Compound & Space group & Case & Theory & Remark & Relative energy vs. I4̄2m ordering [meV atom⁻¹] \\
\hline
tetragonal O6 Pb1 Sr1 Ti2 & P4/mmm & P4/mmm order with 33% unlike pairs & WC & doubtful: it includes the strain energy of another functional's geometry & -0.417 \\
tetragonal Al2 Bi1 La1 O6 & P4/nbm & - & r²SCAN0 & doubtful: it includes the strain energy of another functional's geometry & 5.563 \\
tetragonal Ag2 Na1 P1 S4 & I4̄ & - & PBE & doubtful: it includes the strain energy of another functional's geometry & 41.36 \\
orthorhombic S1 Se2 Te1 Zn4 & Pmm2 & - & Stillinger-Weber (force field) & - & 2.579 \\
In4As3Sb & Pmm2 & - & GFN1-xTB (tight binding) & - & 2.473 \\
orthorhombic Al4 As3 P1 & Pmm2 & - & PBE & - & 0.765 \\
orthorhombic Hf3 O8 Zr1 & Amm2 & - & r²SCAN+rVV10 & - & -0.097 \\
orthorhombic cadmium indium selenide (CdIn₂Se₄) & Ama2 & - & PBE+D3(BJ) & doubtful: it includes the strain energy of another functional's geometry & 17.86 \\
orthorhombic Mg1 O4 Zn3 & Pmm2 & - & MACE-MPA-0 (machine-learned potential) & - & 1.323 \\
monoclinic Cu2 Hg1 Si1 Te4 & C2 & - & LDA & - & 16.20 \\